First-principles data

HSE run on interstitial F in a stack of amorphous HfO2 between W(110) electrodes with 6.2 more O per nm², 2.2 Å from the electrode's outer plane at interface 1, 8.8×10¹³ per cm² (remark: one site in one model; not checked against measurements) finished: E_form (E_F = electrode Fermi level, μ referenced to molecular F2) = -3.86 eV
r²SCAN run on O vacancy in a stack of monoclinic HfO2(010) sandwiched between TiN(001) electrodes, 2.2 Å from the electrode's outer plane at interface 2, at a site bonded to 4 Hf + 1 Ti, 9.4×10¹³ per cm² (remark: one site in one model; not checked against measurements) finished: E_form (E_F = electrode Fermi level, μ referenced to molecular O2) = 6.11 eV, energy change for transferring the O from this site into the electrode in place of an inner N, which shifts towards or into the interface (negative when favourable) = 6.20 eV, E_scav(O), this site → pre-existing V_N in the electrode (negative = exothermic) = 1.54 eV, ΔE(O: this site → nearer interface), negative if favorable = 0.23 eV
HSE run on Mo on Hf's site in a stack of monoclinic HfO2(010) between Mo(110) electrodes, 2.2 Å from the electrode's outer plane at interface 1, at a site bonded to 1 Mo + 5 O, 9.4×10¹³ per cm² (remark: one site in one model; includes a wider rearrangement of the stack; a hybrid's energy for a metal is a doubtful reference; not checked against measurements) finished: formation energy at the electrode's Fermi level (against bcc Mo and hcp Hf) = 3.87 eV
r²SCAN run on vacancy on an O site in a stack of amorphous HfO2 with Ti3AlC(001) electrodes on both sides, 5.3 Å from the electrode's outer plane at interface 2, in the amorphous HfO2, at a site bonded to 4 Hf, 7.2×10¹³ per cm² (remark: one site in one model; not checked against measurements) finished: E_form (E_F = electrode Fermi level, μ referenced to molecular O2) = 6.92 eV, energy cost of moving oxygen from this site to an interstitial site deep in the electrode (negative when favourable) = 2.55 eV, E_scav(O), this site → pre-existing V_C in the electrode (negative = exothermic) = 1.06 eV, ΔE(O: this site → nearer interface), negative if favorable = 1.43 eV
LAK run on V_O defect in the Pt(111)–m-HfO2(010)–Pt(111) sandwich, 2.1 Å from the electrode's outer plane at interface 1, at a site bonded to 2 Hf + 1 Pt, 9.4×10¹³ per cm² (remark: one site in one model; run without spin; not checked against measurements) finished: E_form (E_F = electrode Fermi level, μ referenced to molecular O2) = 2.34 eV, energy cost of moving oxygen from this site to an interstitial site deep in the electrode (negative when favourable) = 3.60 eV, ΔE(O: this site → nearer interface), negative if favorable = 0.05 eV
LAK run on TiN(001)/m-ZrO2(010)/TiN(001) stack with 5.5 excess O nm⁻² and an interstitial B, 1.2 Å from the electrode's outer plane at interface 1, 9.2×10¹³ per cm² (remark: one site in one model; includes a wider rearrangement of the stack; not checked against measurements) finished: formation energy at the electrode's Fermi level (against α-rhombohedral B) = -0.72 eV
GGA-PBEsol run on N on O's site in a stack of amorphous Al2O3 between TaN(001) electrodes with 4.8 more O per nm², 2.1 Å from the electrode's outer plane at interface 1, at a site bonded to 2 Al + 1 Ta, 8.0×10¹³ per cm² (remark: one site in one model; not checked against measurements) finished: defect formation energy for electrons exchanged with the electrode Fermi level, with respect to N2 and O2 molecules = 3.19 eV
LAK run on interstitial F in a stack of orthorhombic Hf0.5Zr0.5O2 between TiN(111) electrodes with 5.6 more O per nm², 2.1 Å from the electrode's outer plane at interface 2, 6.3×10¹³ per cm² (remark: one site in one model; not checked against measurements) finished: E_form (E_F = electrode Fermi level, μ referenced to molecular F2) = -4.06 eV
GGA-PBEsol run on Al on Zr's site in a stack of orthorhombic Hf0.5Zr0.5O2 between W(001) electrodes with 6.0 more O per nm², 3.1 Å from the electrode's outer plane at interface 1, in the orthorhombic Hf0.5Zr0.5O2, at a site bonded to 7 O, 7.5×10¹³ per cm² (remark: one site in one model; not checked against measurements) finished: defect formation energy, Fermi level at that of the electrode, fcc Al and hcp Zr references = 1.77 eV
LAK run on oxygen vacancy in Mo(110)/a-Al2O3/Mo(110) stack, 7.4 Å from the electrode's outer plane at interface 1, in the amorphous Al2O3, at a site bonded to 3 Al, 8.9×10¹³ per cm² (remark: one site in one model; includes a wider rearrangement of the stack; a lone defect's would differ; not checked against measurements) finished: E_form (E_F = electrode Fermi level, μ referenced to molecular O2) = 6.25 eV, energy cost of moving oxygen from this site to an interstitial site deep in the electrode (negative when favourable) = 5.57 eV, ΔE(O: this site → nearer interface), negative if favorable = 1.86 eV
LAK run on interstitial N in a stack of amorphous HfO2 and amorphous SiO2 between TiN(001) electrodes with 1.7 more O per nm², 2.1 Å from the electrode's outer plane at interface 1 (with the amorphous HfO2), 8.6×10¹³ per cm² (remark: one site in one model; the defect moves or rebonds away from this site; includes a wider rearrangement of the stack; not checked against measurements) finished: E_form (E_F = electrode Fermi level, μ referenced to molecular N2) = -1.75 eV
LAK run on V_O defect in the TaN(001)–m-HfO2(001)–TaN(001) sandwich, 6.2 Å from the electrode's outer plane at interface 2, in the monoclinic HfO2, at a site bonded to 3 Hf, 7.5×10¹³ per cm² (remark: one site in one model; not checked against measurements) finished: E_form (E_F = electrode Fermi level, μ referenced to molecular O2) = 6.87 eV, energy cost of moving oxygen from this site to an interstitial site deep in the electrode (negative when favourable) = 4.73 eV, E_scav(O), this site → pre-existing V_N in the electrode (negative = exothermic) = 4.68 eV, ΔE(O: this site → nearer interface), negative if favorable = 1.04 eV